Within PW91, the (112̄0) face of ordered In₀.₅Ga₀.₅P₀.₅As₀.₅ (R3m) (6.1 Å thick) is found to have a VBM depth below vacuum of 5.0 eV.